DFT results

reaction Ni(iPr-dad)2* → Ni(iPr-dad)* + iPr-dad* on Al/Ni-terminated NiAl(110) precovered with 4.9 C2H5 per nm², 1.64 nm² cell, iPr-dad: 1,4-diisopropyl-1,4-diazabutadiene; harmonic transition-state theory on optB88-vdW//rev-vdW-DF2 (remark: the same calculation in rev-vdW-DF2 missed its lab check on clean surfaces' barriers; a lower path may have been missed; may be too fast, as any rise to the separated fragments isn't counted); log10(kf/s⁻¹) at 200 °C: -11.2; log10(kf/s⁻¹) at 300 °C: -6.8; log10(kf/s⁻¹) at 400 °C: -3.8; log10(reaction probability per collision from the gas) at 300 °C, site blocking by the layer ignored: -16.7
reaction RhCp(CO)2* → Rh(cyclo[CCHCHCHCH])(CO)2* + H* on Rh(100); harmonic transition-state theory on optB88-vdW//rev-vdW-DF2 (remark: the same calculation in rev-vdW-DF2 missed its lab check on barriers; an adsorbate's ring lies on the surface, and has nearly left its metal); log10(kf/s⁻¹) at 200 °C: 8.6; log10(kf/s⁻¹) at 300 °C: 9.4; log10(kf/s⁻¹) at 400 °C: 10.0; log₁₀(k_−1/s⁻¹), reverse step, per site with θ = 1 for each reacting adsorbate, T = 300 °C: 2.8
decomposition of chemisorbed or physisorbed CHCCHCHCHC to surface-bound CCHCHCHCC and H on Al/Ru-terminated RuAl(110); harmonic transition-state theory on r²SCAN+rVV10//rev-vdW-DF2 (remark: the same calculation in rev-vdW-DF2 missed its lab check on barriers; the slab's lower magnetic state isn't used); log10(kf/s⁻¹) at 200 °C: 4.0; log10(kf/s⁻¹) at 300 °C: 5.7; log10(kf/s⁻¹) at 400 °C: 6.9; log₁₀(k_−1/s⁻¹), reverse step, per site with θ = 1 for each reacting adsorbate, T = 300 °C: 6.3
dissociation step *Hf(HCl)(NH2)Cl2 → *Hf(NH2)Cl2 + *HCl on the (100) facet of HfN terminated by both Hf and N; harmonic transition-state theory on RPBE//rev-vdW-DF2 (remark: freeing the products takes more than this barrier; a reactant or product has no intact minimum; further bonds break past the saddle); log10(kf/s⁻¹) at 200 °C: 10.2; log10(kf/s⁻¹) at 300 °C: 10.6; log10(kf/s⁻¹) at 400 °C: 10.9
N2H4* decomposition to 2 NH2* on the (211) surface of iridium already carrying 1.6 cyclopentadienyl (Cp) groups per square nanometer, 1.82 nm² cell; harmonic transition-state theory on r²SCAN+rVV10//rev-vdW-DF2 (remark: the same calculation in rev-vdW-DF2 missed its lab check on clean surfaces' barriers); log10(kf/s⁻¹) at 200 °C: 11.3; log10(kf/s⁻¹) at 300 °C: 11.7; log10(kf/s⁻¹) at 400 °C: 12.0; log₁₀(k_−1/s⁻¹), reverse step, per site with θ = 1 for each reacting adsorbate, T = 300 °C: -12.0
the reaction Ru(dmpd)2* → Ru(dmpd)* + dmpd* on Ru(0001) precovered with 3.8 NH per nm², 1.59 nm² cell, dmpd: 2,4-dimethylpentadienyl; harmonic transition-state theory on RPBE//rev-vdW-DF2 (remark: the path may rise further; only an estimate, as no saddle converged; may be too fast, as any rise to the separated fragments isn't counted; the reactant is unbound in this method, so this means little); log10(kf/s⁻¹) at 200 °C: 5.0; log10(kf/s⁻¹) at 300 °C: 6.2; log10(kf/s⁻¹) at 400 °C: 7.1
the reaction CH2CH* → CH2* + CH* on Al/Cu-terminated θ-CuAl2(101); harmonic transition-state theory on optB88-vdW//rev-vdW-DF2 (remark: the same calculation in rev-vdW-DF2 missed its lab check on barriers; the barrier may be too low, as DFT didn't follow the whole path); log10(kf/s⁻¹) at 200 °C: -1.1; log10(kf/s⁻¹) at 300 °C: 1.3; log10(kf/s⁻¹) at 400 °C: 3.0; log₁₀(k_−1/s⁻¹), reverse step, per site with θ = 1 for each reacting adsorbate, T = 300 °C: 6.2
the reaction MoI3* → MoI2* + I* on Si-terminated hexagonal MoSi2(10-11); harmonic transition-state theory on RPBE//rev-vdW-DF2 (remark: the surface itself rearranges; no saddle, as the path falls straight to the products); log10(kf/s⁻¹) at 200 °C: 12.4; log10(kf/s⁻¹) at 300 °C: 12.4; log10(kf/s⁻¹) at 400 °C: 12.4; log₁₀(k_−1/s⁻¹), reverse step, per site with θ = 1 for each reacting adsorbate, T = 300 °C: 7.7
reaction Mo(PhEt)* → Mo* + PhEt* on Mo(321), PhEt: ethylbenzene; harmonic transition-state theory on r²SCAN+rVV10//rev-vdW-DF2 (remark: the same calculation in rev-vdW-DF2 missed its lab check on barriers; an adsorbate's ring lies on the surface, and has nearly left its metal; the barrier may be too low, as DFT didn't follow the whole path); log10(kf/s⁻¹) at 200 °C: 3.2; log10(kf/s⁻¹) at 300 °C: 5.0; log10(kf/s⁻¹) at 400 °C: 6.3
reaction Zr(CH3)Cp2* → ZrCp2* + CH3* on Al-terminated D023-ZrAl3(110); harmonic transition-state theory on optB88-vdW//rev-vdW-DF2 (remark: the same calculation in rev-vdW-DF2 missed its lab check on barriers); log10(kf/s⁻¹) at 200 °C: 8.2; log10(kf/s⁻¹) at 300 °C: 9.0; log10(kf/s⁻¹) at 400 °C: 9.5; log₁₀(k_−1/s⁻¹), reverse step, per site with θ = 1 for each reacting adsorbate, T = 300 °C: 7.9